Computed values

CH₃OH* + O* -> CH₃O* + OH* on Mo (110)
functional: harmonic transition-state theory on rev-vdW-DF2
remark: this method missed its lab check on barriers; a lower minimum lies just before the saddle
log₁₀(k1/s⁻¹), forward step, per site with θ = 1 for each adsorbed reactant, T = 200 °C: 11.4
log₁₀(k1/s⁻¹), forward step, per site with θ = 1 for each adsorbed reactant, T = 300 °C: 11.5
log₁₀(k1/s⁻¹), forward step, per site with θ = 1 for each adsorbed reactant, T = 400 °C: 11.6